When CaPd5As2 (Immm) is calculated with r2SCAN, the real part of the dielectric function at 633 nm is -1.3 and the imaginary part of the relative permittivity at 633 nm is 15.
We ran r2SCAN on HfPdAgAl (F-43m) and found that its real part of the dielectric function at 633 nm is -3.6 and its imaginary part of the relative permittivity at 633 nm is 13.
We ran r2SCAN+rVV10 on La4IrNSe2 (P2/m) and found that its real part of the dielectric function at 633 nm is 8.5 and its imaginary part of the relative permittivity at 633 nm is 3.0.
We ran r2SCAN on Rh<sub>4</sub>IrGa<sub>5</sub> (P4/mmm, no. 123) and found that its real part of the dielectric function at 633 nm is 5.5 and its imaginary part of the relative permittivity at 633 nm is 15.
We ran r2SCAN on Mg<sub>2</sub>Rh<sub>5</sub>AuB<sub>2</sub> (P4/mbm, no. 127) and found that its real part of the dielectric function at 633 nm is -1.8 and its imaginary part of the relative permittivity at 633 nm is 22.
We ran r2SCAN on La<sub>21</sub>Mn<sub>8</sub>C<sub>12</sub>Bi<sub>7</sub> (Fm-3m, no. 225) and found that its real part of the dielectric function at 633 nm is 6.9 and its imaginary part of the relative permittivity at 633 nm is 11.
We ran r2SCAN on Zr<sub>2</sub>PdPt<sub>9</sub> (P4/mmm, no. 123) and found that its real part of the dielectric function at 633 nm is -4.2 and its imaginary part of the relative permittivity at 633 nm is 40.
We ran r2SCAN on Pd<sub>6</sub>PtAg (Fm-3m, no. 225) and found that its real part of the dielectric function at 633 nm is -15 and its imaginary part of the relative permittivity at 633 nm is 16.
We ran r2SCAN on BaSrAg2 (Fm-3m) and found that its real part of the dielectric function at 633 nm is 2.6 and its imaginary part of the relative permittivity at 633 nm is 7.1.
When SrAu (P2<sub>1</sub>/m, no. 11) is calculated with r2SCAN, the real part of the dielectric function at 633 nm is -6.5 and the imaginary part of the relative permittivity at 633 nm is 7.4.
We ran r2SCAN on Mg<sub>8</sub>Zn<sub>2</sub>Ga<sub>3</sub> (Cmmm, no. 65) and found that its real part of the dielectric function at 633 nm is -18 and its imaginary part of the relative permittivity at 633 nm is 24.
We ran r2SCAN on Y<sub>2</sub>Ir<sub>4</sub>SnGe<sub>3</sub> (P-4m2, no. 115) and found that its real part of the dielectric function at 633 nm is 1.2 and its imaginary part of the relative permittivity at 633 nm is 19.
We ran r2SCAN on MgHfRh2 (Fm-3m) and found that its real part of the dielectric function at 633 nm is -6.8 and its imaginary part of the relative permittivity at 633 nm is 8.7.
We ran r2SCAN on SrAl2H2 (P-3m1) and found that its real part of the dielectric function at 633 nm is 8.4 and its imaginary part of the relative permittivity at 633 nm is 13.
We ran r2SCAN on Sc2Rh5InB2 (P4/mbm) and found that its real part of the dielectric function at 633 nm is 4.4 and its imaginary part of the relative permittivity at 633 nm is 20.
We ran r2SCAN on CaLa4Mg2 (R-3m) and found that its real part of the dielectric function at 633 nm is -13 and its imaginary part of the relative permittivity at 633 nm is 21.
When Ba<sub>2</sub>InSn<sub>7</sub> (P-4m2, no. 115) is calculated with r2SCAN, the real part of the dielectric function at 633 nm is -0.60 and the imaginary part of the relative permittivity at 633 nm is 21.
When TaBS (P-3m1) is calculated with r2SCAN+rVV10, the real part of the dielectric function at 633 nm is 8.6 and the imaginary part of the relative permittivity at 633 nm is 8.8.
When Mg<sub>6</sub>IrAu<sub>5</sub> (Cmmm, no. 65) is calculated with r2SCAN, the real part of the dielectric function at 633 nm is -20 and the imaginary part of the relative permittivity at 633 nm is 16.
When Y<sub>2</sub>RhGa<sub>2</sub> (C2/m, no. 12) is calculated with r2SCAN, the real part of the dielectric function at 633 nm is -2.0 and the imaginary part of the relative permittivity at 633 nm is 17.
We ran r2SCAN on MnPd5P (P4/mmm) and found that its real part of the dielectric function at 633 nm is -0.61 and its imaginary part of the relative permittivity at 633 nm is 28.
When CmRhIr (Imma, no. 74) is calculated with r2SCAN, the real part of the dielectric function at 633 nm is -10 and the imaginary part of the relative permittivity at 633 nm is 31.
We ran r2SCAN on Pt<sub>3</sub>AlB (R-3c, no. 167) and found that its real part of the dielectric function at 633 nm is 10 and its imaginary part of the relative permittivity at 633 nm is 21.
We ran r2SCAN on Au<sub>4</sub>Zn<sub>8</sub>Ga (Pmm2, no. 25) and found that its real part of the dielectric function at 633 nm is -17 and its imaginary part of the relative permittivity at 633 nm is 21.
When SrCaAu<sub>2</sub>Bi<sub>2</sub> (P-3m1, no. 164) is calculated with r2SCAN+rVV10, the real part of the dielectric function at 633 nm is 16 and the imaginary part of the relative permittivity at 633 nm is 27.
When Ti2MnFe3 (R-3m) is calculated with r2SCAN, the real part of the dielectric function at 633 nm is -4.8 and the imaginary part of the relative permittivity at 633 nm is 33.
We ran r2SCAN on HfZrMo<sub>4</sub> (F-43m, no. 216) and found that its real part of the dielectric function at 633 nm is 1.8 and its imaginary part of the relative permittivity at 633 nm is 41.
We ran r2SCAN on Ba<sub>2</sub>Au<sub>3</sub>In<sub>6</sub> (P-62m, no. 189) and found that its real part of the dielectric function at 633 nm is -4.5 and its imaginary part of the relative permittivity at 633 nm is 17.
When Ca<sub>4</sub>IrGa<sub>3</sub> (Pmm2, no. 25) is calculated with r2SCAN, the real part of the dielectric function at 633 nm is -2.3 and the imaginary part of the relative permittivity at 633 nm is 14.
We ran r2SCAN+rVV10 on Sr4P (Pm-3m) and found that its real part of the dielectric function at 633 nm is 1.6 and its imaginary part of the relative permittivity at 633 nm is 5.9.
When V<sub>4</sub>C<sub>2</sub>AsS (P-6m2, no. 187) is calculated with r2SCAN, the real part of the dielectric function at 633 nm is -2.1 and the imaginary part of the relative permittivity at 633 nm is 17.
We ran r2SCAN on Ca<sub>2</sub>YPd<sub>2</sub> (P4/mbm, no. 127) and found that its real part of the dielectric function at 633 nm is -4.3 and its imaginary part of the relative permittivity at 633 nm is 15.